DFT results

Task: estimate the r2SCAN+rVV10 result for BaRhH2 in P3_121, #152.
Answer: mass per unit volume 6.86 g/cm3, E_hull (compound itself excluded from the hull) 134 meV/atom, energy of cohesion 3.60 eV atom⁻¹ and electronic density of states at the Fermi level N(EF) 0.35 per eV per atom

Task: estimate the r2SCAN result for YCdSn in I4/mmm, #139.
Answer: mass per unit volume 6.98 g/cm3, energy of cohesion 3.42 eV atom⁻¹ and electronic density of states at the Fermi level N(EF) 0.274 per eV per atom

Q: What does r2SCAN give for ScCuP2 in P21/m?
A: The mass per unit volume is 4.69 g/cm3, the E_hull (compound itself excluded from the hull) is 36 meV/atom, the energy of cohesion is 4.57 eV atom⁻¹ and the electronic density of states at the Fermi level N(EF) is 0.15 per eV per atom.

Task: estimate the r2SCAN+rVV10 result for Ge3As2S3 in Pmn2_1, #31.
Answer: mass per unit volume 4.43 g/cm3, E_hull (compound itself excluded from the hull) 57 meV/atom and energy of cohesion 3.65 eV atom⁻¹

Q: What does r2SCAN give for Na6SnAs in P-6m2, #187?
A: The mass per unit volume is 2.48 g/cm3, the E_hull (compound itself excluded from the hull) is 42 meV/atom, the energy of cohesion is 1.92 eV atom⁻¹ and the electronic density of states at the Fermi level N(EF) is 0.31 per eV per atom.

Q: What does r2SCAN+U give for Ca2CoFeO6 in R-3?
A: The mass per unit volume is 4.57 g/cm3 and the E_hull (compound itself excluded from the hull) is 59 meV/atom.

Task: estimate the r2SCAN result for MgIr2Al in Fm-3m, #225.
Answer: mass per unit volume 12.98 g/cm3, E_hull (compound itself excluded from the hull) -13 meV/atom and electronic density of states at the Fermi level N(EF) 0.23 per eV per atom

Q: What does PBE give for NbIrAs in Pnma?
A: The mass per unit volume is 12.57 g/cm3, the E_hull (compound itself excluded from the hull) is 220 meV/atom, the energy of cohesion is 6.18 eV atom⁻¹ and the electronic density of states at the Fermi level N(EF) is 0.83 per eV per atom.

Task: estimate the r2SCAN+rVV10 result for K2BaSnTe4 in I-42m, #121.
Answer: mass per unit volume 4.77 g/cm3, E_hull (compound itself excluded from the hull) 2 meV/atom and energy of cohesion 3.35 eV atom⁻¹
Experiment gives K2BaSnTe4 (cubic) a density of 4.745 g/cm³ (single crystal, calculated from X-ray cell).

Task: estimate the r2SCAN result for Sc5B6 in R-3m, #166.
Answer: mass per unit volume 3.45 g/cm3, energy of cohesion 5.93 eV atom⁻¹ and electronic density of states at the Fermi level N(EF) 0.43 per eV per atom

Task: estimate the r2SCAN+rVV10 result for ThCI in C2/m, #12.
Answer: mass per unit volume 7.69 g/cm3, energy of cohesion 6.20 eV atom⁻¹ and electronic density of states at the Fermi level N(EF) 0.27 per eV per atom

Q: What does r2SCAN give for PbLaAlS4 in P2_1, #4?
A: The mass per unit volume is 4.50 g/cm3 and the energy of cohesion is 4.71 eV atom⁻¹.

Task: estimate the r2SCAN result for Li3La3Sn2S8 in R3m, #160.
Answer: mass per unit volume 4.08 g/cm3 and energy of cohesion 4.59 eV atom⁻¹

Q: What does r2SCAN+rVV10 give for Rb2MgGeBr6 in P2_1, #4?
A: The mass per unit volume is 3.99 g/cm3, the E_hull (compound itself excluded from the hull) is 26 meV/atom and the energy of cohesion is 3.14 eV atom⁻¹.

Q: What does r2SCAN give for ReGa2Al in P42/mnm?
A: The mass per unit volume is 7.97 g/cm3, the energy of cohesion is 4.28 eV atom⁻¹ and the electronic density of states at the Fermi level N(EF) is 0.56 per eV per atom.

Q: What does r2SCAN give for NdRh2BeB in F222, #22?
A: The mass per unit volume is 7.88 g/cm3 and the electronic density of states at the Fermi level N(EF) is 0.278 per eV per atom.